Ba2Cu(AsO4)2 (C2/m), temperature: 300, mass of: Ba, mass: 87.6; Boltzmann equation in r²SCAN+U, with Ba's mass set to 87.6; mean width of the phonons, as a share of their frequency, at 300 K by the Boltzmann equation in r2SCAN+U, with one element's mass changed: 3.00 %; share of the lattice thermal conductivity that is tunnelling between modes at 300 K by the Boltzmann equation in r2SCAN+U, with one element's mass changed: 10.00 %; share of the heat-carrying phonons' scattering that is by four-phonon collisions at 300 K by the Boltzmann equation in r2SCAN+U, with one element's mass changed: 20.0 %; free path beyond which half of the heat is carried at 300 K by the Boltzmann equation in r2SCAN+U, with one element's mass changed: 13.2 nm